Computed values

At the r²SCAN+U level, BiGa2CrO6 in C2/c shows an E_above_hull of 99 meV atom⁻¹, a crystallographic density Dx of 6.62 g/cm³ and a SOC-corrected formation energy of -1.903 eV/atom.

At the r2SCAN level, VPtS₂ in R-3m shows an E_f of -0.76 eV/atom.

At the r²SCAN+rVV10 level, MnC10O2N8H8 in P-1 shows an elastic stiffness constant C11 of 20.1 GPa, an elastic stiffness constant C12 of 9.4 GPa, an elastic stiffness constant C13 of 16.8 GPa, an elastic stiffness constant C22 of 21.4 GPa, an elastic stiffness constant C23 of 20.2 GPa and an elastic stiffness constant C33 of 88.2 GPa.

At the r2SCAN level, GaAcLa₂N₄ in Cmcm shows an average Bader volume of La of 19.0 Å^3, an average Bader volume of Ga of 10.7 Å^3, an average Bader volume of Ac of 23.5 Å^3 and an average Bader volume of N of 16.5 Å^3.

According to r2SCAN, MnNiTlSe₃ in P2₁/m has a magnetization of 0.19 T and a spin polarization at the Fermi level of 69 %.

At the r2SCAN level, Au₄Ag₂Sb in I4/mmm shows an antimony 5p occupation number per atom of 3.3 and an EF-referenced center of mass of the occupied Sb 5p partial DOS of -3.63 eV.

At the r2SCAN level, YZr5Si5O20(PO4) in C222 shows a CBM effective mass of 8.20 m_0.

According to r²SCAN+rVV10, tantalum triselenide (TaSe₃) in P2₁/m has a total DOS at the Fermi energy calculated with SOC of 0.24 per eV per atom.

At the HSE06 level, IrSrO₄ in Pbcm shows a computed bandgap of 1.20 eV.

According to r2SCAN, Rb₂GeTeO₆ in R3 has a mean atomic volume of 15.5 Å^3/atom.

According to r2SCAN, Pt₄ZrLa₂Ge₃ in P-4m2 has an interband ε2 averaged over 800–2500 nm of 30.

At the r2SCAN level, NiNp in Fd-3m shows a Ni–Ni nearest-neighbor distance of 2.69 Å and a Np–Np nearest-neighbor distance of 2.69 Å.

At the r2SCAN level, Pt2ZnIn2 in P-3m1 shows an interband ε2 averaged over 800–2500 nm of 16.

According to r²SCAN+rVV10 shifted to the HSE06 gap, Pr₂Br₅ in P2₁/m (remark: 4f levels left out) has a computed E_onset − Eg of 0.21 eV, an energy at which direct absorption first reaches 10 per micrometre of 1.91 eV, an α at 589 nm (direct transitions only) of 14 per μm and an ideal solar cell efficiency for a 0.5 μm thick absorber with direct absorption only of 22.4 %.

According to r2SCAN, MgIr2Si in P4/mmm has an ε2^inter(3 eV) of 13 and an ε2^inter(5 eV) of 7.4.

At the r2SCAN level, InAu₃Y₄ in P4/mmm shows a free-carrier plasma energy without interband screening of 3.99 eV, a minimum principal-axis bare plasma energy ħω_p,min of 3.77 eV, a position of the lowest plasmon resonance of 12.00 eV, a localised surface plasmon Q factor (−ε1/ε2) for 633 nm light of 0.06, a solar absorptance at zero transmittance of 44 % and a VLT (10 nm film) of 39 %.